Calculated properties

When aqueous-phase scission of the silicon–oxygen bond in SiF3-OSiF3 (a molecular model for SiO2) by the HF2⁻ ion (associative pathway, 3 additional explicit waters, etchant concentration 1 mol/L) is calculated with PBE0-D3(BJ)/SMD//B3LYP-D4 (remark: this method missed its lab check), the relative Gibbs energy of intermediate 1 (adduct, 25 °C, separated reactants = 0) is -30.1 kJ/mol, the free energy of the second transition state (Si–F bond formation and hydrogen transfer) with respect to the isolated reactants at 25 °C is -20.2 kJ/mol, the ΔG(separated reactants → adduct Int2) at 25 °C is -47.6 kJ/mol, the ΔG(TS3, Si–O cleavage + H transfer) vs. separated reactants at 25 °C is -36.4 kJ/mol and the relative free energy of the product complex (PC) at 25 °C, with the sum of the isolated reactants set to zero is -54.8 kJ/mol.
When the reaction Al(C2H5)I* → AlI* + C2H5* on Al-terminated D0₂₃-ZrAl3(110) is calculated with optB88-vdW//rev-vdW-DF2 (remark: this method puts whole depositions too far uphill), the ΔE of reaction with adsorbates at infinite separation is 0.39 eV.
We ran harmonic transition-state theory on RPBE//rev-vdW-DF2 on SiHI2(a) → SiHI(a) + I(a) on CoSi2(110)-Co/Si and found that its log10(k_f/s⁻¹) at 200 °C is 11.2, its log10(k_f/s⁻¹) at 300 °C is 11.4, its log10(k_f/s⁻¹) at 400 °C is 11.6 and its log10 of the reverse rate constant in s⁻¹ at 300 °C, per site at unit coverages is 10.0.
When a free-standing (011) slab of monoclinic (P21/c) Hf0.5Zr0.5O2 with 8 cation layers (cations ordered in alternating Hf and Zr planes, 3 HF per surface, in-plane cell area 38 Å²) is calculated with r2SCAN+rVV10 (remark: not checked against measurements; sensitive to the arrangement of H), the effective coordination number in cation layer 1, counted from the surface with the higher vacuum level is 6.4, the effective coordination number in cation layer 2, counted from the surface with the higher vacuum level is 6.5, the effective coordination number in cation layer 3, counted from the surface with the higher vacuum level is 6.6, the effective coordination number in cation layer 4, counted from the surface with the higher vacuum level is 6.6, the effective coordination number in cation layer 5, counted from the surface with the higher vacuum level is 6.6 and the effective coordination number in cation layer 6, counted from the surface with the higher vacuum level is 6.6.
When an O atom (bonded to 2 In and 1 Ga; 3.27 Å from the defect) at an O vacancy (charge 0; the missing O was bonded to 3 In and 1 Ga; nearest metals In at 1.7 Å, In at 2.0 Å, Ga at 2.4 Å, In at 2.7 Å and In at 3.6 Å) in a-InGaO (In:Ga = 3:1) is calculated with DFT-r2SCAN (remark: such values missed their lab check; a learned potential made the glass), the ¹⁷O QCC (C_Q) is 4.23 MHz and the η_Q is 0.34.
We ran r2SCAN on HSE06 geometries on a Rh substitutional on Si (Rh_{Si}) in 3C-SiC (F-43m) (3C polytype, charge 0, spin 1/2, about C3v symmetry, nucleus: C with 3 Si at 1.86 Å and 1 Rh at 2.03 Å, 2.03 Å from the atom with the most spin) and found that its local spin population from Voronoi analysis is 0.162 electrons.
We ran ωB97M-V//ωB97X-D3(BJ) on the formation of IrH(SiHCl2)(acac)(cod) from Ir(acac)(cod) and SiH2Cl2 by gas-phase oxidative addition (acac: acetylacetonate, cod: 1,5-cyclooctadiene) (remark: this method missed its lab check on transition metals' reaction enthalpies) and found that its reaction enthalpy ΔH_r (298 K) is -82.1 kJ/mol, its Δ_rG(100 °C, 1 bar) is -14.0 kJ/mol, its Δ_rG(200 °C, 1 bar) is 5.0 kJ/mol, its Δ_rG(300 °C, 1 bar) is 23.9 kJ/mol and its Δ_rG(400 °C, 1 bar) is 42.7 kJ/mol.
When a Zn atom (bonded to 4 O; 3.65 Å from the defect) at an O vacancy holding one H (charge -1; as H on metal; the missing O was bonded to 1 In and 2 Zn; nearest metals Zn at 1.7 Å, Zn at 1.9 Å, In at 2.1 Å, Zn at 3.3 Å and Zn at 3.5 Å) in a-InZnO (In:Zn = 1:1) is calculated with DFT-r2SCAN (remark: not checked against measurements; a learned potential made the glass; it may ionize in a larger cell; metals trap two of the electrons, and in HSE06 such forms are almost never as stable as charge +1; without the cell's charged background, about 0.2 eV higher per unit of positive charge; with the core hole its sign may differ), the Zn 1s binding energy shift in the initial-state approximation, relative to the Zn mean in the pristine film is 0.08 eV and the initial-state zinc 1s core-electron binding energy minus that of the same atom without the defect is 0.32 eV.
We ran PBEsol (partly with r2SCAN force constants) + T-matrix and Boltzmann transport on a Co substitutional on Hf (Co_{Hf}) in m-HfO2 (charge state -2, 3 unpaired electrons, free-carrier scattering neglected, defect concentration 1 × 10²⁰ cm⁻³) (remark: the same calculation in r2SCAN missed its lab check on dopants that give free carriers; the defect's scattering is probably a little low; leaves out scattering by the defect's spin or reorientation; the host's anharmonic force constants fit less well than usual) and found that its ⟨τ_ph-def⁻¹⟩ at 1.5 THz is 5.3 ns⁻¹, its ⟨τ_ph-def⁻¹⟩ at 2 THz is 19 ns⁻¹, its ⟨τ_ph-def⁻¹⟩ at 3 THz is 56 ns⁻¹, its ⟨τ_ph-def⁻¹⟩ at 4 THz is 61 ns⁻¹, its ⟨τ_ph-def⁻¹⟩ at 6 THz is 52 ns⁻¹ and its ⟨τ_ph-def⁻¹⟩ at 8 THz is 78 ns⁻¹.
We ran RPBE-D3//r2SCAN+rVV10 on CHF3 adsorbed on the clean p(2×2) Si0.5Ge0.5(100) surface with buckled dimers (undissociated, 0.82 molecules/nm²) (remark: the same calculation in r2SCAN+rVV10 missed its lab check; one random arrangement of the alloy) and found that its adsorption energy E_ads (negative = exothermic) is -0.15 eV.
When a surface Zr atom (bonded to 6 O, and to O of the adsorbate; 1.2 Å below the adsorbate-free surface's top heavy atom) beside intact adsorbed SiMe3(OMe) on hydroxylated m-ZrO2(-111) at a bridging OH coverage of 4.5 nm⁻² (adsorbate coverage of 0.75 per nm²) is calculated with r2SCAN ΔSCF on r2SCAN+rVV10 geometries (remark: its lab check passed, but had no case like this; a bond of the surface opens; less sure for a transition metal in a compound), the binding energy offset of the zirconium 3d5/2 photoemission peak from the substrate's own peak is 0.35 eV, the initial-state part of BE(Zr 3d5/2) − BE(substrate Zr 3d5/2) is 0.29 eV and the Zr 3d5/2 final-state shift vs. the substrate line is 0.06 eV.
We ran r2SCAN+rVV10 on the reaction O-Ti(OEt)3* + H2O → O-Ti(OH)(OEt)2* + EtOH (co-reactant's ligand exchange; following O-H* + Ti(OEt)4 → O-Ti(OEt)3* + EtOH; the grafted Ti is bonded to one O of the surface) on α-cristobalite SiO2(101) with 4.9 single silanols per nm² (1.63 nm² cell) and found that its vacuum-aligned highest occupied eigenvalue of the slab in the final state without any gas-phase product is -7.22 eV, its vacuum-referenced LUMO level of the slab after the step and desorption of any gaseous product is -2.20 eV and its Δμ_z per cell (z outward, surface after the step minus surface before, any gaseous product removed) is -0.25 e Å.
When interstitial Mo in Al2SbAs (P-4m2) (an ordered alloy) is calculated with DD-RSH-CAM (remark: a lower state may be missing; a further charge may be stable; a charge may not be stable; this method missed its lab check), the maximum stable charge state is 2 e.
When gaseous InMe2(NC4H8) (name: dimethyl(pyrrolidino)indium) is calculated with binary-encounter-Bethe (BEB) theory on G0W0 levels//ωB97X-D3(BJ) (remark: not checked against measurements), the electron-impact total ionization cross section (TICS) at 8 eV is 0.0635 Å², the electron-impact total ionization cross section (TICS) at 10 eV is 0.558 Å², the electron-impact total ionization cross section (TICS) at 12 eV is 1.55 Å², the electron-impact total ionization cross section (TICS) at 15 eV is 4.33 Å², the electron-impact total ionization cross section (TICS) at 20 eV is 9.83 Å² and the electron-impact total ionization cross section (TICS) at 30 eV is 17.7 Å².
We ran RPBE//rev-vdW-DF2 on the dissociation of adsorbed SiH3CH3 into adsorbed CH3 and SiH3 on Si-terminated hexagonal MoSi2(10-11) and found that its transition-state energy relative to the gas-phase reactant is 2.08 eV.
We ran LAK on r2SCAN geometries on a Ga atom (bonded to 5 O; 3.22 Å from the defect) at interstitial H (charge -1; as a hydroxyl; nearest metals Ga at 2.6 Å, In at 2.7 Å, Ga at 2.8 Å, Ga at 3.1 Å and Ga at 3.2 Å) in a-InGaO (In:Ga = 1:5) (remark: such values missed their lab check; a learned potential made the glass; metals trap two of the electrons, and in HSE06 such forms are almost never as stable as charge +1; includes a lasting rearrangement of the glass) and found that its ⁷¹Ga quadrupolar coupling constant C_Q is 14.6 MHz.
We ran DFT-HSE06 on Hf on Al's site next to interstitial N in wurtzite AlN (P63mc) (charge +1, spin 1/2, about C1 symmetry, nucleus: N with 1 N at 1.34 Å, 2 Al at 1.86 to 1.93 Å and 1 Hf at 2.14 Å, part of the defect, 1.34 Å from the atom with the most spin) and found that its nitrogen-14 hyperfine interaction tensor eigenvalue closest to zero is -7.81 MHz, its principal component of A(¹⁴N) with the second-largest magnitude is -8.80 MHz, its A(¹⁴N) principal value (largest in magnitude) is 39.5 MHz and its core spin-polarisation contribution to the ¹⁴N Fermi contact term is -15.3 MHz.
When the reaction iPr-amd* → CH3CH(CH3)NC(CH3)NC(CH3)CH3* + H* on Al-terminated Ni2Al3(10-11) (iPr-amd: N,N'-diisopropylacetamidinate) is calculated with r2SCAN+rVV10//rev-vdW-DF2 (remark: not checked against measurements), the ΔE of reaction with adsorbates at infinite separation is -0.11 eV.
We ran HSE06 on r2SCAN geometries on the 24 Ga atoms in amorphous Ga-Zn oxide (Ga:Zn = 1:2) (defect-free, quenched sample 7) (remark: such values missed their lab check; a learned potential made the glass) and found that its avg. ⁷¹Ga QCC magnitude (C_Q, all sites) is 15.1 MHz and its average absolute ⁷¹Ga NQCC (C_Q) across the 23 sites bonded to 4 O atoms is 14.7 MHz.
When SrF2 (Fm-3m) (fluorite-type structure, in shear on (111) along [11-2], other stresses relaxed) is calculated with DFT-r2SCAN, the volume strain ε_V under 21% applied shear strain is 0.8 %.
We ran HSE06-D3(BJ)//r2SCAN+rVV10 on the ligand transfer F* + BBr3 → Br* + BFBr2, which hands Br to a top Al atom (originally bonded to 2 O and 2 F) on α-Al2O3(0001) slab with a fluorinated surface holding 10.2 F per nm² (1.37 nm² supercell) (remark: not checked against measurements; the starting site has a lower form) and found that its E_ads of the reactant prior to reaction (more negative = stronger binding) is -0.65 eV, its net reaction energy including product desorption, relative to the separated reactants is -0.58 eV, its ΔE from separated reactants to adsorbed products, prior to desorption is -1.02 eV and its desorption energy of the gaseous reaction product is 0.44 eV.
We ran r2SCAN+rVV10 on one fluorine atom on suspended defect-free graphene (as landed) and found that its perpendicular distance to the sheet mid-plane is 1.76 Å, its partial charge on F (Bader) is -0.58 e, its magnetic moment in the PAW sphere of F is 0.07 Bohr magnetons, its minimum guest-to-sheet fluorine–carbon distance r_min is 1.53 Å and its max. atomic displacement (sheet) is 0.47 Å.
When an O atom (bonded to 1 In, 1 Ga and 2 Zn; 3.11 Å from the defect) at an O vacancy (charge +2; the missing O was bonded to 1 In, 1 Ga and 1 Zn; nearest metals In at 2.1 Å, Ga at 2.4 Å, Zn at 2.7 Å, Ga at 3.6 Å and Ga at 3.7 Å) in amorphous InGaZnO4 (cooled at 3 K/ps) is calculated with LAK on r2SCAN geometries (remark: such values missed their lab check; a learned potential made the glass; includes a lasting rearrangement of the glass), the ¹⁷O QCC (C_Q) is -2.40 MHz.
We ran r2SCAN+rVV10 on the band of the Ge-H stretch of GeH bonded to three Si (one mode per cell) at the reacting site before the step Cl* + H* → HCl(g) (at an adatom and the nearest rest atom (Si-Cl and Ge-H)) on otherwise clean Si(111)-2×2 with adatoms (1.5 nm² cell) (remark: not checked against measurements) and found that its infrared intensity I_⊥ (per cell, field perpendicular to the surface plane) is 11 km/mol.
We ran RPBE ΔSCF on r2SCAN+rVV10 geometries on a C atom (in C2H5Zn; bonded to 2 H, C and Zn) of reacted ZnEt2 (split into C2H5Zn (on Ta) and C2H5 (on Ta)) on pristine Ta(110) (adsorbate coverage of 0.81 per nm²) (remark: its lab check passed, but had no case like this; other products may be lower; a charge-transfer final state, so the main line may lie higher) and found that its binding energy of the C 1s photoemission line (zero at the Fermi level, calibrated using one measured line) is 283.21 eV.
We ran PBE0-D3(BJ)/SMD//B3LYP-D4 with no outer waters on the aqueous conversion of [Ce(C5HF6O2)(H2O)6]²⁺ (square antiprismatic, doublet, ligand bound by 2 carbonyl O) to [Ce(C5HF6O2)(H2O)7]²⁺ (capped square antiprismatic, doublet, ligand bound by 2 carbonyl O) (balanced by liquid water; ligand, in any protonation state: hexafluoroacetylacetonate) (remark: not checked against measurements) and found that its change in standard Gibbs free energy at 25 °C is 6.2 kJ/mol.
When an Ir substitutional on Zn (Ir_{Zn}) in zincite (ZnO) (μ_tot(q = +1) = 2 μB, μ_tot(q = 0) = 3 μB) is calculated with DFT-r2SCAN (remark: one charge would lose its carrier to a band; one vibration describes it poorly; such barriers missed their lab check, and real ones can be far lower), the height of the crossing point above the initial-state minimum in the configuration coordinate diagram, electron capture at q = +1 is 0.81 eV and the classical hole-capture energy barrier from the crossing of the configuration-coordinate curves, initial charge 0 is 0.15 eV.
We ran RPBE//rev-vdW-DF2 on the surface reaction SiFI* → SiF* + I* over ZrSi2(021), Si-terminated, axes c < a < b (remark: not checked against measurements) and found that its ΔE of reaction with adsorbates at infinite separation is -0.82 eV.
When a Ge atom (bonded to 3 Si at 2.42 to 2.58 Å; 2.0 Å from the defect's centre; 6.3 Å into the Si0.75Ge0.25 from the interface) at a Ge vacancy (charge 0; 7.7 Å into the Si0.75Ge0.25 from the interface) in a stack of SiO2 on Si0.75Ge0.25(001) biaxially strained to the Si lattice constant is calculated with HSE06 ΔSCF (remark: atoms' shifts narrowly missed their lab check; one small model of the interface; the alloy is an ordered stand-in), the Ge 2p binding energy shift with respect to the same atom without the defect is 0.03 eV.
We ran DFT-r2SCAN on Mg diffusion along the Σ5(310)[001] STGB in fcc Cu (remark: this method missed its lab check) and found that its E_m of the substitutional Mg–Cu vacancy pair along [001] is 1.32 eV, its E_m of the substitutional Mg–Cu vacancy pair along [1-30] is 1.38 eV and its E_m of the Mg interstitial/interstitialcy along [1-30] is 1.52 eV.
When the GaN(0001) surface precovered with 3/4 ML OH and 1/4 ML H2O atop Ga, with 7.6 HCl per nm² then adsorbed (1.05 nm² supercell) is calculated with RPBE//r2SCAN+rVV10 (remark: a rebuilt layer, which a real surface needn't reach; the polar slab has an unscreened field; the starting surface has a lower form), the vacuum level shift relative to the unmodified surface, referenced to the electrostatic potential deep in the slab is 1.28 eV.
We ran DFT-PBEsol on Al_3 supported on the 0.5 ML (2×1) phase of O chemisorbed in the threefold hollows of W(110) (lowest-energy configuration found, surface reaction allowed) (remark: the same calculation in r2SCAN+rVV10 missed its lab check; it reacts with the surface, and a lower structure may well be missing) and found that its average adatom–adatom binding energy per atom of the cluster, isolated-adatom reference (positive = attractive) is 0.64 eV, its ΔE per atom relative to bulk metal is -0.23 eV and its average binding energy per atom of the supported cluster, free-atom reference (positive = bound) is 4.04 eV.